{"compound": "c-Na₃SbS₄", "method": "GW (G₀W₀@PBE)", "theoretical energy gap [eV]": 3.39}
{"compound": "wurtzite ZnO", "space_group": "P63mc", "system": "+1% uniaxial strain along [11-20], other dimensions held", "measured": "unstrained ZnO (hexagonal, P63mc): band gap 3.3 eV", "method": "DFT-r2SCAN", "theoretical energy gap [eV]": 1.24}